Simulation summary

According to hybrid DFT (HSE06), the $\mathrm{Be_{Zn}}$ defect in ZnTe (P6$_{4}$22, hexagonal) (1/12 substitution) has a cell length a of 4.292 Å, a c of 9.670 Å, an average distance from the dopant site to its 4 nearest neighbors of 2.531 Å and a relative change in mean atomic volume of -1.929 %.
According to PET-OMat-S (machine-learned potential), NiPd$_{2}$Te$_{6}$ (P$\bar{3}$1m, trigonal) has a second-order elastic constant C$_{44}$ of 18.59 GPa, a Poisson's ratio (Hill) of 0.320, a polycrystalline P-wave velocity of 3.285 km s⁻¹, a S-wave velocity of the polycrystalline material of 1.690 km s⁻¹ and a Debye temperature Θ$_{D}$ from the average sound velocity of 193.8 K.
According to DFT-PBEsol, a neutral Al-on-Y antisite in MgYScAl (F-43m) (32-atom cell, from the pure elements) has an energy of formation of 0.89 eV.
At the optB88-vdW level, the (100) surface of Al$_{5}$Pd$_{2}$Zr (I4/mmm, tetragonal) (6.1 Å thin film) shows a computed energy band gap of 0.00 eV.